{"formula": "AgCuZn2", "sg": "I-4m2", "case": "neutral Ag-on-Zn antisite (site 1 of 2), 36-atom cell, from the pure elements", "xc": "r2SCAN+SOC", "defect formation enthalpy ΔHf [eV]": 0.3}
{"formula": "rhombohedral CsHSe", "sg": "R3m", "case": "(11-20)-oriented surface, t_film = 14.0 Å", "xc": "GGA-PBEsol", "E_vac − E_CBM [eV]": 1.8}
{"formula": "monoclinic ordered RhPSe0.5S0.5", "sg": "P21", "xc": "DFT-LDA", "remark": "doubtful: it includes the strain energy of another functional's geometry", "excess enthalpy over a mechanical mixture of P213 RhPSe and P213 RhPS [meV atom⁻¹]": 14.89}
{"formula": "rhombohedral Al3B2As5", "sg": "R3m", "case": "(11-20)-oriented surface, t_film = 3.7 Å", "xc": "r²SCAN", "surface energy [J m⁻²]": 0.5}